[HSE06 hybrid DFT] HfNiGe (Pnma), r2SCAN structure, axes b < a < c (remark: its Fermi surface is small, so slight doping could change this greatly): a-axis ρ₀λ figure of merit in the constant-mean-free-path approximation = 251 ×10⁻¹⁶ Ω m², b-axis ρ₀λ figure of merit in the constant-mean-free-path approximation = 99.5 ×10⁻¹⁶ Ω m², ρλ along the c axis at constant λ = 193 ×10⁻¹⁶ Ω m², resistivity-mean free path product ρλ in the constant-λ approximation (from the orientationally averaged conductivity) = 156 ×10⁻¹⁶ Ω m²
[DD-PBE0] interstitial F in a non-crystalline In-Ga-Zn mixed oxide (In:Ga:Zn = 1:1:2 by moles of metal), site where it relaxes to a fluoride ion in the -1 charge state, d(F–Zn) = 2.27 Å, d(F–In) = 2.29, 2.31 Å, E_F = E_C, μ_F = ½E(F2) (remark: a learned potential made the glass; not checked against measurements; one site in one model): formation energy in charge state -1 = -3.62 eV
[ωB97M-V/SMD//B3LYP-D4 with 12 explicit outer waters plus a DLPNO-CCSD(T) correction found without them] H⁺ dissociation from CH6N⁺ (the conjugate acid of CH5N) in aqueous medium, ligand, in any protonation state: methylamine (remark: the method's mean absolute error on like measurements is 1.0 log units): dissociation constant (pKa, 25 °C) = 10.5
[PBEsol (partly with r2SCAN force constants) + T-matrix and Boltzmann transport] beta-gallia, point defect Cr_Ga, octahedral Ga site, neutral charge state, 3 unpaired electrons, defect concentration 1 × 10²⁰ cm⁻³, directionally averaged (remark: the same calculation in r2SCAN missed its lab check; leaves out scattering by the defect's spin or reorientation): lattice thermal conductivity at 300 K with defect scattering from the mass difference only = 16.9 W/m·K, κ_L (300 K, defect IFC perturbation only) = 16.7 W/m·K
[r2SCAN+rVV10] Si3N4 (amorphous, surface NH2: 4.3 nm⁻², surface NH: 4.3 nm⁻²), etch step (*N)3Si(OH) + H2O(g) → (*N)2Si(OH)2 + *NH (H2O breaking the Si-N back bond, with a neighbouring group of the surface as the proton's relay), reacting Si: initial d(Si-O) = 1.65 Å, d(Si-N) = 1.74, 1.75, 1.77 Å, 1.75 Å bond broken, 1.16 nm² supercell (remark: not checked against measurements; one patch of a glass that a learned potential made; one site of one small amorphous model; the surface is metastable, as it has a lower form): E_ads of the reactant (negative if bound) = -0.60 eV, reaction energy ΔE at the best site identified (product minus isolated reactants) = -0.81 eV
[r2SCAN+rVV10] SiH3(NMe2) adsorbed on 4H-SiC(0001), with one OH on each top Si atom, adsorbed as the whole molecule, 1.02 per square nanometre (remark: not checked against measurements; an idealized termination): adsorption energy E_ads (negative = exothermic) = -0.54 eV
[DFT-LDA] Gd+Nb co-substituted Hf0.5Zr0.5O2 with the tetragonal P42/nmc structure (cation-site fractions: 12.5% Gd, 12.5% Nb), 0 GPa, Hf12Zr12Gd4Nb4O64 quasirandom supercell, single configuration (remark: the same calculation in r2SCAN+rVV10 missed its lab check): ΔE vs. Pca2_1 = -18.6 meV per formula unit
[B2GP-PLYP-D3(BJ)//ωB97X-D3(BJ)] the gas-phase dissociative ionization e⁻ + GeMe3(O2CH) → GeMe3⁺ + O2CH + 2 e⁻ (remark: not checked against measurements): thermochemical onset at 0 K = 11.00 eV
[ωB97M-V//ωB97X-D3(BJ)] electron-impact fragmentation of HCOOH gas into a rearranged O2CH⁺ cation and the atomic anion H⁻, parent molecule: formic acid (remark: not checked against measurements): thermochemical onset at 0 K = 11.44 eV
[optB86b-vdW] 4-layer stack of InSe in AbbA BccB CbbC BccB stacking, bottom-up stacking notation, uppercase anions (remark: not checked against measurements): unit-cell parameter frozen at the single-layer value = 4.022 angstrom, interlayer binding energy E_b per interface = 18.61 meV/Å^2, change in electrostatic potential from the bottom vacuum to the top vacuum = -9.1 mV, 2D electric polarization along the upward surface normal = -0.081 pC/m
[DD-PBE0 on HSE06 geometries] zinc-blende SiGe (F-43m), point defect C_i, an ordered alloy, charge -1, spin 1/2, about Cs symmetry, nucleus: Si with 1 C at 1.78 Å and 3 Ge at 2.37 to 2.51 Å, 2.79 Å from the atom with the most spin: integrated spin magnetization in the atom's Voronoi volume = 0.017 electrons
[r2SCAN with a full core hole] a-InGaZnO4 (cooling rate 3 K/ps), O atom (neighbours Ga at 2.00 Å (which has 5 O), Zn at 2.00 Å (4 O), Zn at 2.06 Å (4 O), In at 2.36 Å (6 O)), non-defective cell, melt-quench realization 3, spectrum broadened by 1 eV, photon energies calibrated using the experimental ZnO peak (remark: not checked against measurements; a learned potential made the glass): O K-edge σ_abs at peak 1 of 3 = 1.28 Mb, σ_abs at O K-edge peak 2 of 3 = 0.67 Mb, σ_peak (O K-edge XAS, peak 3 of 3) = 0.65 Mb
[RPBE] cluster of 3 palladium atoms on the ruthenium (0001) surface with a quarter monolayer of oxygen ordered (2×2) in hcp hollow sites, lowest-energy structure found, unreacted with the surface (remark: the same calculation in r2SCAN+rVV10 missed its lab check; rests on an intact structure that is metastable against reacting with the surface; this method wrongly makes the bulk metal magnetic): E/atom above the bulk metal = 0.42 eV
[CCSD(T)//ωB97X-D3(BJ)] unimolecular decomposition of WO2I2(g) to WO2I(g) and I(g) (remark: not checked against measurements; some of this molecule's thresholds have a large triples correction): D_0 = 3.19 eV
[harmonic transition-state theory on RPBE//rev-vdW-DF2] the reaction CHCCC* → CHC* + C2* on Mo(110): log10 of the forward rate constant in s⁻¹ at 200 °C = 7.2, log10 of the forward rate constant in s⁻¹ at 300 °C = 8.2, log10 of the forward rate constant in s⁻¹ at 400 °C = 9.0, log10 of the reverse rate constant in s⁻¹ at 300 °C, per site at unit coverages = -0.3
[r2SCAN+rVV10] amorphous Si40O70 cell representing SiOₓ at x = 1.75, one Ar atom, at one cell's limiting aperture, a ring window of 8 Si and 7 O atoms, centered 2.54 Å from the closest atom of the undeformed glass, nearest contact Ar–O 2.77 Å (remark: not checked against measurements; the glass is a bond-switching model): activation energy for permeation, from the gas phase to the top of the easiest path through the glass = 0.46 eV, diffusion energy barrier ΔE_diff (top of the easiest pathway through the glass, with the lowest-energy site as zero) = 0.74 eV, change in the permeation barrier due to zero-point motion = 0.02 eV